Task: estimate the PBE result for Bi2GaIn in P-4m2, no. 115 (remark: doubtful).
Answer: density of states within about 0.2 eV of the Fermi level 0.135 states/eV per atom

Q: What does PBE give for NbO4Ti in Cmmm, no. 65?
A: The density of states within about 0.2 eV of the Fermi level is 0.600 states/eV per atom.